First-principles data

* corundum-type Ga2O3, zirconium dopant on a gallium site, charge +1, no free-carrier scattering, 1e20 defects/cm³, averaged over directions: HSE06 (partly with r2SCAN force constants) + T-matrix and Boltzmann transport (remark: the same calculation in r2SCAN missed its lab check on dopants that give free carriers; the defect's scattering is probably a little low) lattice thermal conductivity at 200 K 22.4 W/(m K), lattice thermal conductivity at 400 K 10.1 W/(m K), lattice thermal conductivity at 600 K 6.71 W/(m K)
* 3C-SiC (F-43m), interstitial Zn, charge +2, no free-carrier scattering, 1e20 defects/cm³: r2SCAN + T-matrix and Boltzmann transport (remark: this method missed its lab check on dopants that give free carriers; the defect's scattering is probably a little low; may not be converged in the phonon mesh) lattice thermal conductivity at 200 K 293 W/(m K), lattice thermal conductivity at 400 K 166 W/(m K), lattice thermal conductivity at 600 K 120 W/(m K)
* ZnInGaO4 (R3m), Si on In's site, ordered model, charge +1, no free-carrier scattering, 1e20 defects/cm³, averaged over directions: HSE06 (partly with r2SCAN force constants) + T-matrix and Boltzmann transport (remark: the same calculation in r2SCAN missed its lab check on dopants that give free carriers; the defect's scattering is probably a little low; the real, disordered material conducts heat much less well) lattice thermal conductivity at 200 K 37.0 W/(m K), lattice thermal conductivity at 400 K 16.2 W/(m K), lattice thermal conductivity at 600 K 10.4 W/(m K)
* β-Si3N4 (P6_3/m), scandium dopant on a silicon site, charge -1, no free-carrier scattering, 1e20 defects/cm³, averaged over directions: r2SCAN + T-matrix and Boltzmann transport (remark: this method missed its lab check on dopants that give free carriers; the defect's scattering is probably a little low; this method makes the pure crystal's conductivity far too high) lattice thermal conductivity at 200 K 114 W/(m K), lattice thermal conductivity at 400 K 64.0 W/(m K), lattice thermal conductivity at 600 K 46.4 W/(m K)
* sapphire (Al2O3), antimony dopant on an aluminum site, charge +2, no free-carrier scattering, 1e20 defects/cm³, averaged over directions: PBEsol (partly with r2SCAN force constants) + T-matrix and Boltzmann transport (remark: the same calculation in r2SCAN missed its lab check on dopants that give free carriers; the defect's scattering is probably a little low) lattice thermal conductivity at 200 K 42.8 W/(m K), lattice thermal conductivity at 400 K 20.0 W/(m K), lattice thermal conductivity at 600 K 13.7 W/(m K)
* C (Fd-3m), F on C's site, charge +1, no free-carrier scattering, 1e20 defects/cm³: r2SCAN + T-matrix and Boltzmann transport (remark: this method missed its lab check on dopants that give free carriers) lattice thermal conductivity at 200 K 1220 W/(m K), lattice thermal conductivity at 400 K 534 W/(m K), lattice thermal conductivity at 600 K 446 W/(m K)
* zinc-blende GaAs (F-43m), O on As's site, neutral, 1 unpaired electron, O relaxed off the site, 1e20 defects/cm³: r2SCAN + T-matrix and Boltzmann transport (remark: this method missed its lab check; leaves out scattering by the defect's spin or reorientation) lattice thermal conductivity at 200 K 27.7 W/(m K), lattice thermal conductivity at 400 K 16.6 W/(m K), lattice thermal conductivity at 600 K 12.0 W/(m K)
* zincblende AlAs (F-43m), carbon dopant on an arsenic site, charge -1, no free-carrier scattering, 1e20 defects/cm³: r2SCAN + T-matrix and Boltzmann transport (remark: this method missed its lab check on dopants that give free carriers; the defect's scattering is probably a little low) lattice thermal conductivity at 200 K 66.2 W/(m K), lattice thermal conductivity at 400 K 37.3 W/(m K), lattice thermal conductivity at 600 K 26.2 W/(m K)